First-principles data

We ran HSE06 on ordered Al0.5Ga1.5SbBi (Fmm2, no. 42) and found that its electronic DOS in a window of about ±0.4 eV centered on the Fermi energy is 0.029 states/eV per atom, its highest zone-center phonon frequency of the computed cell is 300.3 cm^-1 and its alloy formation enthalpy from the P-4m2 parent compounds Ga2SbBi and Al2SbBi is 3.015 meV atom⁻¹. When Nb6Mn4AgPd (I4/mmm, no. 139) is calculated with optB86b-vdW, the electronic DOS in a window of about ±0.4 eV centered on the Fermi energy is 0.755 states/eV per atom and the alloy formation enthalpy from the P4/mmm parent compounds Nb3Mn2Pd and Nb3Mn2Ag is 3.711 meV atom⁻¹. When ZrIr2Fe (P4/mmm, no. 123) is calculated with LDA (VWN), the electronic DOS in a window of about ±0.4 eV centered on the Fermi energy is 1.082 states/eV per atom, the spin polarization ratio near the Fermi energy is -33.52 % and the highest spin magnetic moment among all atomic sites is 1.730 μB. We ran rev-vdW-DF2 on HfTe (P4/nmm, no. 129) and found that its electronic DOS in a window of about ±0.4 eV centered on the Fermi energy is 0.664 states/eV per atom. We ran PBEsol on ordered Ti3Mo0.5W0.5Co2 (I4/mmm, no. 139) and found that its electronic DOS in a window of about ±0.4 eV centered on the Fermi energy is 0.937 states/eV per atom. When PbSi7C2Ge6 (Imm2) is calculated with TPSS, the electronic DOS in a window of about ±0.4 eV centered on the Fermi energy is 0.216 states/eV per atom. We ran r2SCAN on TaW3Si8 (Pmmm, no. 47) and found that its electronic DOS in a window of about ±0.4 eV centered on the Fermi energy is 0.197 states/eV per atom. We ran HSE12 on ZrSe (P4/nmm, no. 129) and found that its electronic DOS in a window of about ±0.4 eV centered on the Fermi energy is 0.458 states/eV per atom. We ran HSE06 on ordered Al0.75Ga0.25Te (Pm-3m, no. 221) and found that its electronic DOS in a window of about ±0.4 eV centered on the Fermi energy is 0.336 states/eV per atom. We ran r2SCAN on ordered EuAg3Al0.5Ga1.5 (P-6m2, no. 187) and found that its electronic DOS in a window of about ±0.4 eV centered on the Fermi energy is 1.201 states/eV per atom, its spin polarization ratio near the Fermi energy is 66.63 % and its highest spin magnetic moment among all atomic sites is 6.985 μB. When Mo6AlGe (Pm-3) is calculated with PBEsol, the electronic DOS in a window of about ±0.4 eV centered on the Fermi energy is 0.462 states/eV per atom, the arithmetic mean of the Voigt and Reuss shear moduli is 131.4 GPa, the Hill-averaged Young's modulus is 335.1 GPa, the highest zone-center phonon frequency of the computed cell is 351.4 cm^-1, the alloy formation enthalpy from the Pm-3n parent compounds Mo3Ge and Mo3Al is -11.19 meV atom⁻¹ and the Voigt-Reuss-Hill Poisson ratio ν_VRH is 0.276. When Mn4Fe2AlPb (I4/mmm) is calculated with WC, the electronic DOS in a window of about ±0.4 eV centered on the Fermi energy is 0.950 states/eV per atom, the spin polarization ratio near the Fermi energy is 5.17 % and the highest spin magnetic moment among all atomic sites is 2.126 μB. When LaAl3C3 (P63/mmc, no. 194) is calculated with SCAN, the electronic DOS in a window of about ±0.4 eV centered on the Fermi energy is 0.164 states/eV per atom. We ran AM05 on MnRe2FeB4 (Pm, no. 6) and found that its electronic DOS in a window of about ±0.4 eV centered on the Fermi energy is 0.682 states/eV per atom, its spin polarization ratio near the Fermi energy is -21.15 % and its highest spin magnetic moment among all atomic sites is 1.835 μB. When HfVSn (I4/mmm, no. 139) is calculated with vdW-DF3-opt2, the electronic DOS in a window of about ±0.4 eV centered on the Fermi energy is 0.713 states/eV per atom. We ran LDA on Sr8BaLaZn2 (I4/mmm, no. 139) and found that its electronic DOS in a window of about ±0.4 eV centered on the Fermi energy is 1.404 states/eV per atom. We ran PBEsol on Pd2CuZn (P-1, no. 2) and found that its electronic DOS in a window of about ±0.4 eV centered on the Fermi energy is 0.449 states/eV per atom. We ran r2SCAN on AgInSn (Ima2, no. 46) and found that its electronic DOS in a window of about ±0.4 eV centered on the Fermi energy is 0.380 states/eV per atom and its alloy formation enthalpy from the I4/mcm parent compounds AgIn2 and AgSn2 is -6.167 meV atom⁻¹. When RuCd2 (I4/mcm, no. 140) is calculated with PBEsol, the electronic DOS in a window of about ±0.4 eV centered on the Fermi energy is 0.648 states/eV per atom, the highest zone-center phonon frequency of the computed cell is 286.2 cm^-1, the Drude plasma energy ħω_p averaged over directions is 5.888 eV, the basal-plane Drude plasma energy ħω_p is 5.105 eV, the Drude plasma frequency for light polarized along c is 7.203 eV and the product of resistivity and electron mean free path, averaged over directions is 9.353 10⁻¹⁶ Ω m². We ran r2SCAN on Ge3As4 (Fd-3m, no. 227) and found that its electronic DOS in a window of about ±0.4 eV centered on the Fermi energy is 0.527 states/eV per atom. When Hf3Ta5V4 (I4mm) is calculated with PBEsol, the electronic DOS in a window of about ±0.4 eV centered on the Fermi energy is 1.311 states/eV per atom, the arithmetic mean of the Voigt and Reuss shear moduli is 48.93 GPa, the Hill-averaged Young's modulus is 133.5 GPa, the highest zone-center phonon frequency of the computed cell is 264.1 cm^-1, the alloy formation enthalpy from the P4/nmm parent compounds Ta2V and Hf2V is 42.09 meV atom⁻¹ and the Voigt-Reuss-Hill Poisson ratio ν_VRH is 0.364. We ran LDA on Re4S5Se3 (P3m1) and found that its electronic DOS in a window of about ±0.4 eV centered on the Fermi energy is 0.951 states/eV per atom. We ran PBEsol on Ni3Ga2In (P4/mmm, no. 123) and found that its electronic DOS in a window of about ±0.4 eV centered on the Fermi energy is 0.428 states/eV per atom and its highest zone-center phonon frequency of the computed cell is 247.4 cm^-1. We ran HSE06 on Ti2CoRuPt2Al2 (C222, no. 21) and found that its electronic DOS in a window of about ±0.4 eV centered on the Fermi energy is 0.213 states/eV per atom, its spin polarization ratio near the Fermi energy is 16.13 %, its arithmetic mean of the Voigt and Reuss shear moduli is 105.9 GPa, its Hill-averaged Young's modulus is 270.9 GPa, its highest zone-center phonon frequency of the computed cell is 380.6 cm^-1 and its highest spin magnetic moment among all atomic sites is 1.871 μB. We ran HISS on CrB4 (Pnnm) and found that its electronic DOS in a window of about ±0.4 eV centered on the Fermi energy is 0.060 states/eV per atom. When TiNiPd2 (F222, no. 22) is calculated with PBEsol (remark: doubtful: it relaxed to a cell whose proportions differ from the given one's by over 8%), the electronic DOS in a window of about ±0.4 eV centered on the Fermi energy is 0.784 states/eV per atom, the highest zone-center phonon frequency of the computed cell is 232.7 cm^-1 and the alloy formation enthalpy from the I4/mmm parent compounds TiPd3 and TiNi3 is 32.53 meV atom⁻¹. We ran r²SCAN+rVV10 on Nb2Ni (C2/m, no. 12) and found that its electronic DOS in a window of about ±0.4 eV centered on the Fermi energy is 0.814 states/eV per atom. We ran HSE12 on LaNi (C2/m, no. 12) and found that its electronic DOS in a window of about ±0.4 eV centered on the Fermi energy is 0.732 states/eV per atom and its highest zone-center phonon frequency of the computed cell is 241.2 cm^-1. When IrRhPt10 (I4/mmm) (at 3 GPa) is calculated with r²SCAN+SOC, the electronic DOS in a window of about ±0.4 eV centered on the Fermi energy is 1.334 states/eV per atom. When TaZrC2 (P-6, no. 174) is calculated with PBEsol, the electronic DOS in a window of about ±0.4 eV centered on the Fermi energy is 0.612 states/eV per atom. When CoAlSi (P4/nmm, no. 129) is calculated with r²SCAN+rVV10, the electronic DOS in a window of about ±0.4 eV centered on the Fermi energy is 0.481 states/eV per atom. When ZrPtGa2 (Cmcm, no. 63) is calculated with SCAN, the electronic DOS in a window of about ±0.4 eV centered on the Fermi energy is 0.383 states/eV per atom.